When SnSi3C4 (P3m1) (+2% biaxial strain in the (0001) plane) is calculated with PBEsol, the strain normal to the (0001) plane is -0.508 %.